Calculated properties

* oxidative addition reaction [Ru(tmm)(CO)2] + GeH4 → [RuH(GeH3)(tmm)(CO)2] in the gas phase, tmm: trimethylenemethane: PBE0-D3(BJ)//ωB97X-D3(BJ) (remark: the same calculation in ωB97M-V missed its lab check on transition metals' reaction enthalpies; a species has a lower, rearranged form; the bond is only partly broken in the product) H(products) − H(reactants) at 298 K -111.4 kJ/mol
* the gas-phase abstraction Rh(MeCp)(chd) + NH2 → Rh(cyclo[C(CH2)CHCHCHCH])(chd) + NH3, chd: 1,3-cyclohexadiene: PBE0-D3(BJ)//ωB97X-D3(BJ) (remark: the same calculation in ωB97M-V missed its lab check on transition metals' reaction enthalpies) H(products) − H(reactants) at 298 K -67.3 kJ/mol
* RuH2(PF3)4 + OH → RuH(PF3)4 + H2O (abstraction, gas phase): PW6B95-D3(BJ)//ωB97X-D3(BJ) (remark: the same calculation in ωB97M-V missed its lab check on transition metals' reaction enthalpies) H(products) − H(reactants) at 298 K -175.2 kJ/mol
* gas-phase formation of Hf(CH3)4 and Al(CH3)2F from Hf(CH3)3F and Al(CH3)3 via ligand exchange: ωB97M-V//ωB97X-D3(BJ) (remark: not checked against measurements) H(products) − H(reactants) at 298 K 40.2 kJ/mol, ΔG of reaction at 100 °C and 1 bar 41.8 kJ/mol, ΔG of reaction at 200 °C and 1 bar 41.9 kJ/mol, ΔG of reaction at 300 °C and 1 bar 42.1 kJ/mol, ΔG of reaction at 400 °C and 1 bar 42.1 kJ/mol
* the gas-phase protolysis W(CH3O)2Cl3 + CH3OH → W(CH3O)3Cl2 + HCl: ωB97M-V//ωB97X-D3(BJ) (remark: this method missed its lab check on transition metals' reaction enthalpies; strong spin-orbit coupling is left out) H(products) − H(reactants) at 298 K 5.1 kJ/mol, ΔG of reaction at 100 °C and 1 bar 12.8 kJ/mol, ΔG of reaction at 200 °C and 1 bar 15.0 kJ/mol, ΔG of reaction at 300 °C and 1 bar 17.1 kJ/mol, ΔG of reaction at 400 °C and 1 bar 19.1 kJ/mol
* gas-phase ligand exchange Ta((CH3)3CN)(N(CH3)2)3 + SiH2Cl2 → TaH((CH3)3CN)(N(CH3)2)2 + SiHCl2N(CH3)2: ωB97M-V//ωB97X-D3(BJ) (remark: not checked against measurements) H(products) − H(reactants) at 298 K 10.8 kJ/mol, ΔG of reaction at 100 °C and 1 bar -2.1 kJ/mol, ΔG of reaction at 200 °C and 1 bar -5.5 kJ/mol, ΔG of reaction at 300 °C and 1 bar -9.0 kJ/mol, ΔG of reaction at 400 °C and 1 bar -12.4 kJ/mol
* the gas-phase protolysis SnH(CH3)3 + H2 → SnH2(CH3)2 + CH4: r²SCAN-D4//ωB97X-D3(BJ) H(products) − H(reactants) at 298 K -33.4 kJ/mol
* ligand exchange Sc(N(CH3)2)3(g) + SiH2Cl2(g) → Sc(N(CH3)2)2Cl(g) + SiH2ClN(CH3)2(g): r²SCAN-D4//ωB97X-D3(BJ) (remark: not checked against measurements) H(products) − H(reactants) at 298 K -107.2 kJ/mol
* the gas-phase addition Mo((CH3)3CN)2Cl2 + Si2H6 → Mo(SiH3NC(CH3)3)((CH3)3CN)(SiH3)Cl2: PW6B95-D3(BJ)//ωB97X-D3(BJ) (remark: not checked against measurements) H(products) − H(reactants) at 298 K -61.5 kJ/mol
* protonolysis reaction WF6 + CH3C(O)OH → W(CH3C(O)O)F5 + HF in the gas phase: CCSD(T)//ωB97X-D3(BJ) (remark: the same calculation in ωB97M-V missed its lab check on transition metals' reaction enthalpies) H(products) − H(reactants) at 298 K 29.3 kJ/mol
* gas-phase reaction MoOF4 + SiH(NH2)3 → MoH(OSi(NH2)3)F4, second reactant: a molecular model of a hydride on nitride; surface modeled: silicon nitride: PW6B95-D3(BJ)//ωB97X-D3(BJ) (remark: not checked against measurements; the new group bends back onto the metal, which a surface may not allow) H(products) − H(reactants) at 298 K -43.6 kJ/mol
* the gas-phase oxidative addition Rh(Me-amd)(CO) + HF → RhH(Me-amd)F(CO), Me-amd: N,N'-dimethylacetamidinate: ωB97M-V//ωB97X-D3(BJ) (remark: this method missed its lab check on transition metals' reaction enthalpies) H(products) − H(reactants) at 298 K -58.6 kJ/mol, ΔG of reaction at 100 °C and 1 bar -5.9 kJ/mol, ΔG of reaction at 200 °C and 1 bar 8.4 kJ/mol, ΔG of reaction at 300 °C and 1 bar 22.7 kJ/mol, ΔG of reaction at 400 °C and 1 bar 36.9 kJ/mol
* gas-phase oxidative addition NbCp(CO)3 + HI → NbHCpI(CO)3: ωB97M-V//ωB97X-D3(BJ) (remark: this method missed its lab check on transition metals' reaction enthalpies) H(products) − H(reactants) at 298 K -203.7 kJ/mol, ΔG of reaction at 100 °C and 1 bar -145.7 kJ/mol, ΔG of reaction at 200 °C and 1 bar -129.8 kJ/mol, ΔG of reaction at 300 °C and 1 bar -114.0 kJ/mol, ΔG of reaction at 400 °C and 1 bar -98.2 kJ/mol
* gas-phase abstraction reaction of O atoms with Al(CH3)2Cl to give Al(CH2)(CH3)Cl and OH: ωB97M-V//ωB97X-D3(BJ) H(products) − H(reactants) at 298 K -15.9 kJ/mol, ΔG of reaction at 100 °C and 1 bar -24.5 kJ/mol, ΔG of reaction at 200 °C and 1 bar -27.4 kJ/mol, ΔG of reaction at 300 °C and 1 bar -30.5 kJ/mol, ΔG of reaction at 400 °C and 1 bar -33.7 kJ/mol
* the gas-phase protolysis Al(CH3)I2 + HI → AlI3 + CH4: PBE0-D3(BJ)//ωB97X-D3(BJ) H(products) − H(reactants) at 298 K -133.8 kJ/mol
* the gas-phase protolysis Al(CH3CH(CH3)O)(CH3)2 + CH3CH2OH → Al(CH3CH2O)(CH3)2 + CH3CH(CH3)OH: PW6B95-D3(BJ)//ωB97X-D3(BJ) H(products) − H(reactants) at 298 K 0.4 kJ/mol
* vapor-phase oxidative addition (OA) step Rh(CH2CHCH2)(CO) + GeH4 → RhH(CH2CHCH2)(GeH3)(CO): PBE0-D3(BJ)//ωB97X-D3(BJ) (remark: the same calculation in ωB97M-V missed its lab check on transition metals' reaction enthalpies; the bond is only partly broken in the product) H(products) − H(reactants) at 298 K -127.8 kJ/mol
* reaction of SiCl3I with HI to form SiCl2I2 and HCl in the gas phase: ωB97M-V//ωB97X-D3(BJ) H(products) − H(reactants) at 298 K 20.0 kJ/mol, ΔG of reaction at 100 °C and 1 bar 19.6 kJ/mol, ΔG of reaction at 200 °C and 1 bar 19.7 kJ/mol, ΔG of reaction at 300 °C and 1 bar 19.9 kJ/mol, ΔG of reaction at 400 °C and 1 bar 20.1 kJ/mol
* gas-phase protolysis Pt(MeCp)(CH3)2Cl + HCl → Pt(MeCp)(CH3)Cl2 + CH4: PBE0-D3(BJ)//ωB97X-D3(BJ) (remark: the same calculation in ωB97M-V missed its lab check on transition metals' reaction enthalpies) H(products) − H(reactants) at 298 K -53.5 kJ/mol
* reaction of ZrH2F2 with H2 to form ZrH3F and HF in the gas phase: r²SCAN-D4//ωB97X-D3(BJ) (remark: the same calculation in ωB97M-V missed its lab check on transition metals' reaction enthalpies) H(products) − H(reactants) at 298 K 242.8 kJ/mol
* gas-phase formation of IrCl2I and AlClI2 from IrCl3 and AlI3 via ligand exchange: CCSD(T)//ωB97X-D3(BJ) (remark: not checked against measurements; strong spin-orbit coupling is left out) H(products) − H(reactants) at 298 K -69.8 kJ/mol
* gas-phase reaction of (1,3-butadiene)(cyclopentadienyl)rhodium with HCl to form Rh(CH2CHCHCH2)Cl and cyclopentadiene: ωB97M-V//ωB97X-D3(BJ) (remark: this method missed its lab check on transition metals' reaction enthalpies) H(products) − H(reactants) at 298 K 97.8 kJ/mol, ΔG of reaction at 100 °C and 1 bar 81.5 kJ/mol, ΔG of reaction at 200 °C and 1 bar 77.6 kJ/mol, ΔG of reaction at 300 °C and 1 bar 73.9 kJ/mol, ΔG of reaction at 400 °C and 1 bar 70.4 kJ/mol
* reaction of Ta(CH3)(NH2)2Cl2 with NH3 to form Ta(NH2)3Cl2 and CH4 in the gas phase: PBE0-D3(BJ)//ωB97X-D3(BJ) (remark: the same calculation in ωB97M-V missed its lab check on transition metals' reaction enthalpies) H(products) − H(reactants) at 298 K -104.4 kJ/mol
* gas-phase abstraction Rh(EtCp)(chd) + Br → Rh(cyclo[C(CHCH3)CHCHCHCH])(chd) + HBr, chd: 1,3-cyclohexadiene: r²SCAN-D4//ωB97X-D3(BJ) (remark: the same calculation in ωB97M-V missed its lab check on transition metals' reaction enthalpies) H(products) − H(reactants) at 298 K -19.3 kJ/mol